formula & case & theory & remark & result \\
\hline
amorphous H$_{12}$Si$_{108}$ (a-Si:H, 10 at.% H) & one Xe atom, in the limiting constriction of one cell, whose centre lies 1.38 Å from the nearest atom of the undistorted network, shortest contact 2.67 Å for Xe···Si & r²SCAN on r²SCAN+rVV10 geometries & not checked against measurements; a learned potential made the glass; bonds of the glass change; what the saddle joins is unconfirmed; the barrier is only a lower bound for its path; another electronic state may be lower; a lower path may be missing & permeation activation energy E$_{P}$ (maximum along the most favorable pathway through the glass, measured from the free gas) 6.70 eV; energy barrier for diffusion along the easiest path through the glass (highest point minus lowest-energy site) 5.89 eV \\
GeSe$_{2}$ (amorphous) & one HF molecule, at one cell's bottleneck, in a ring of 10 Ge and 10 Se atoms, centred 2.55 Å from the nearest atom of the undisturbed glass, closest contact H to Se 2.11 Å & rev-vdW-DF2 on r²SCAN+rVV10 geometries & not checked against measurements; a learned potential made the glass & permeation activation energy E$_{P}$ (maximum along the most favorable pathway through the glass, measured from the free gas) 0.00 eV; energy barrier for diffusion along the easiest path through the glass (highest point minus lowest-energy site) 0.41 eV \\
La$_{2}$Si$_{2}$O$_{7}$ (amorphous) & one H2O molecule, at one cell's bottleneck, in a ring of 3 La, 1 Si and 4 O atoms, centred 1.66 Å from the nearest atom of the undisturbed glass, closest contact H to O 1.40 Å & rev-vdW-DF2 on r²SCAN+rVV10 geometries & not checked against measurements; a learned potential made the glass; bonds of the glass change; for the intact gas, which may also react with the glass & permeation activation energy E$_{P}$ (maximum along the most favorable pathway through the glass, measured from the free gas) 0.89 eV \\
amorphous Si$_{40}$O$_{70}$ (SiOₓ, x = 1.75) & one He atom & r²SCAN on r²SCAN+rVV10 geometries & not checked against measurements; the glass is a bond-switching model & 5-cell median of the bottleneck energy on the easiest permeation path through the glass, relative to the permeant in vacuum 0.27 eV \\
ZrSiO$_{4}$ (amorphous) & one triplet O2 molecule, at one cell's bottleneck, in a ring of 5 Zr, 4 Si and 9 O atoms, centred 2.01 Å from the nearest atom of the undisturbed glass, closest contact O to O 2.44 Å & r²SCAN+rVV10 & not checked against measurements; a learned potential made the glass; bonds of the glass change; the search can miss sites where the gas takes an electron or reacts & permeation activation energy E$_{P}$ (maximum along the most favorable pathway through the glass, measured from the free gas) 0.99 eV; energy barrier for diffusion along the easiest path through the glass (highest point minus lowest-energy site) 0.94 eV; ΔZPE (permeation barrier) 0.05 eV \\
InGaZnO$_{4}$ (amorphous) & one Ne atom & PBE0-D3(BJ) on r²SCAN+rVV10 geometries & not checked against measurements; a learned potential made the glass; in some cells a lower path may be missing, or the top is approximate, as no saddle converged & 5-cell median of the bottleneck energy on the easiest permeation path through the glass, relative to the permeant in vacuum 2.55 eV; 5-cell median of the bottleneck energy on the easiest diffusion path through the glass, relative to the most stable site 2.05 eV \\
amorphous Si$_{44}$O$_{66}$ (SiOₓ, x = 1.5) & one Ar atom, at one cell's bottleneck, in a ring of 7 Si and 5 O atoms, centred 1.96 Å from the nearest atom of the undisturbed glass, closest contact Ar to O 2.54 Å & r²SCAN+rVV10 & not checked against measurements; the glass is a bond-switching model & permeation activation energy E$_{P}$ (maximum along the most favorable pathway through the glass, measured from the free gas) 1.62 eV; energy barrier for diffusion along the easiest path through the glass (highest point minus lowest-energy site) 1.88 eV; ΔZPE (permeation barrier) 0.03 eV \\
silicon-rich hydrogenated amorphous silicon nitride (SiN:H) with 13% H (modelled as Si52N56H16) & one He atom, at one cell's bottleneck, in a ring of 6 Si and 6 N atoms, centred 1.89 Å from the nearest atom of the undisturbed glass, closest contact He to N 2.14 Å & PBE0-D3(BJ) on r²SCAN+rVV10 geometries & not checked against measurements; the glass is a bond-switching model & permeation activation energy E$_{P}$ (maximum along the most favorable pathway through the glass, measured from the free gas) 1.20 eV; energy barrier for diffusion along the easiest path through the glass (highest point minus lowest-energy site) 1.16 eV \\
boron-doped amorphous silica (4 B per 15 Si, Si$_{30}$B$_{8}$O$_{72}$ supercell) & one He atom, at one cell's bottleneck, in a ring of 8 Si, 3 B and 11 O atoms, centred 1.99 Å from the nearest atom of the undisturbed glass, closest contact He to O 2.34 Å & PBE0-D3(BJ) on r²SCAN+rVV10 geometries & not checked against measurements; the glass is a bond-switching model & permeation activation energy E$_{P}$ (maximum along the most favorable pathway through the glass, measured from the free gas) 0.20 eV; energy barrier for diffusion along the easiest path through the glass (highest point minus lowest-energy site) 0.26 eV \\
TiSi$_{2}$O$_{6}$ (amorphous) & one NO molecule, at one cell's bottleneck, in a ring of 7 Si and 7 O atoms, centred 1.76 Å from the nearest atom of the undisturbed glass, closest contact N to O 2.48 Å & r²SCAN on r²SCAN+rVV10 geometries & not checked against measurements; a learned potential made the glass; the search can miss sites where the gas takes an electron or reacts & permeation activation energy E$_{P}$ (maximum along the most favorable pathway through the glass, measured from the free gas) 0.87 eV; energy barrier for diffusion along the easiest path through the glass (highest point minus lowest-energy site) 1.22 eV \\
GeSe (amorphous) & one Ar atom, at one cell's bottleneck, in a ring of 8 Ge and 5 Se atoms, centred 1.97 Å from the nearest atom of the undisturbed glass, closest contact Ar to Se 2.93 Å & r²SCAN on r²SCAN+rVV10 geometries & not checked against measurements; a learned potential made the glass; the top is approximate, as no saddle converged & permeation activation energy E$_{P}$ (maximum along the most favorable pathway through the glass, measured from the free gas) 1.77 eV; energy barrier for diffusion along the easiest path through the glass (highest point minus lowest-energy site) 1.75 eV \\
MgSiO$_{3}$ (amorphous) & one He atom & r²SCAN on r²SCAN+rVV10 geometries & not checked against measurements; a learned potential made the glass & 5-cell median of the bottleneck energy on the easiest permeation path through the glass, relative to the permeant in vacuum 1.05 eV; 5-cell median of the bottleneck energy on the easiest diffusion path through the glass, relative to the most stable site 0.97 eV \\
LaAlO$_{3}$ (amorphous) & one He atom, at one cell's bottleneck, in a ring of 3 Al, 1 La and 4 O atoms, centred 2.04 Å from the nearest atom of the undisturbed glass, closest contact He to O 2.20 Å & rev-vdW-DF2 on r²SCAN+rVV10 geometries & not checked against measurements; a learned potential made the glass & permeation activation energy E$_{P}$ (maximum along the most favorable pathway through the glass, measured from the free gas) 1.14 eV \\
P2O5-SiO2 glass with an atomic ratio Si:P of 8:1 (model composition Si$_{32}$P$_{4}$O$_{74}$) & one Kr atom, at one cell's bottleneck, in a ring of 9 Si, 1 P and 10 O atoms, centred 1.37 Å from the nearest atom of the undisturbed glass, closest contact Kr to O 2.73 Å & PBE0-D3(BJ) on r²SCAN+rVV10 geometries & not checked against measurements; the glass is a bond-switching model & permeation activation energy E$_{P}$ (maximum along the most favorable pathway through the glass, measured from the free gas) 1.58 eV; energy barrier for diffusion along the easiest path through the glass (highest point minus lowest-energy site) 1.88 eV \\
Al$_{3}$O$_{3}$N (amorphous) & one Kr atom, in the limiting constriction of one cell, whose centre lies 1.16 Å from the nearest atom of the undistorted network, shortest contact 2.45 Å for Kr···Al & PBE0-D3(BJ) on r²SCAN+rVV10 geometries & not checked against measurements; a learned potential made the glass; bonds of the glass change; the gas only turns or shifts at the saddle; a lower path may be missing & permeation activation energy E$_{P}$ (maximum along the most favorable pathway through the glass, measured from the free gas) 6.29 eV; energy barrier for diffusion along the easiest path through the glass (highest point minus lowest-energy site) 4.39 eV \\
Y$_{2}$Si$_{2}$O$_{7}$ (amorphous) & one N2 molecule, at one cell's bottleneck, in a ring of 4 Y, 2 Si and 6 O atoms, centred 1.15 Å from the nearest atom of the undisturbed glass, closest contact N to O 2.32 Å & r²SCAN+rVV10 & not checked against measurements; a learned potential made the glass; bonds of the glass change; a lower path may be missing & permeation activation energy E$_{P}$ (maximum along the most favorable pathway through the glass, measured from the free gas) 3.22 eV; energy barrier for diffusion along the easiest path through the glass (highest point minus lowest-energy site) 2.74 eV; ΔZPE (permeation barrier) 0.07 eV \\